Computed values

1. an O vacancy with added 2 H near the interface of amorphous Al2O3 on amorphous InGaZn4O7, 2.2 Å into the amorphous InGaZn4O7 from interface 1: DFT-r2SCAN (remark: one site in one model; shallow levels aren't counted; the passivant doesn't stay bonded at the defect; includes a wider rearrangement of the stack) stable defect charge at E_F − E_V = 0, with E_V that of a-InGaZn4O7 4 e, stable charge state with the Fermi level at the conduction band minimum of a-InGaZn4O7 2 e